amorphous Al2O3 with a surface fluorine density of 7.2 nm⁻², O atom (bonded to O and Al of the surface) of adsorbed atomic O, coverage 0.90 × 10¹⁴ cm⁻² / r2SCAN on r2SCAN+rVV10 geometries (remark: one small patch, and a learned potential made the glass; the surface is metastable, as it has a lower form; a bond of the surface opens; less sure, as electrons probably drifted into a level that the hole pulls down) / Bader charge of O with the core hole (hole charge included): -0.38 e / core-hole-induced increase in the adsorbate's Bader electron count (overestimates CT): 0.64
low quartz (silicon(IV) oxide), N replacing O adjacent to a missing O atom, net charge -1 e / r2SCAN / mean Bader charge on 3 O atoms at 3.3 Å from the defect centre: -1.62 e / Bader charge on a single O atom at 3.5 Å from the defect centre: -1.62 e / mean Bader charge on 2 O atoms at 3.7 Å from the defect centre: -1.62 e / Bader charge on a single O atom at 3.9 Å from the defect centre: -1.62 e / mean Bader charge on 2 O atoms at 4.3 Å from the defect centre: -1.62 e
hydroxylated m-HfO2(-111) with 2.3 terminal OH, 2.3 bridging OH and 2.3 H2O per nm², surface O atom (bonded to 4 Hf; 3.0 Å below the surface's top heavy atom; one of 6 alike) / r2SCAN on r2SCAN+rVV10 geometries / Bader charge on O in the ground state: -1.35 e / Bader charge of O with the core hole (hole charge included): -0.82 e